Computed values

transition-state theory on r²SCAN+rVV10 (no better than guessing on published processes) predicts that the initial uptake of bis(cyclopentadienyl)ruthenium after the inhibitor pyridine (100 Pa; a full layer wherever it stays) on clean Cu(111) vs. SiOCH modelled as methylated a-SiO<sub>2</sub> with 2.8 Si-CH<sub>3</sub>/nm² and 1.4 OH/nm² (precursor supplied at 10 Pa) (remark: this method missed its lab check on sticking probabilities; first steps on ideal surfaces, not a film's selectivity; one patch of a glass that a learned potential made; the slab may have a lower form; this approach missed its lab check on selectivity; uptake on Cu(111) is rough; uptake on SiOCH may be too low) has a log10 of the uptake rate ratio of Cu(111) to SiOCH at 150 °C of -27.7, a log10 of the uptake rate ratio of Cu(111) to SiOCH at 250 °C of -23.2 and a log10 of the uptake rate ratio of Cu(111) to SiOCH at 350 °C of 11.1.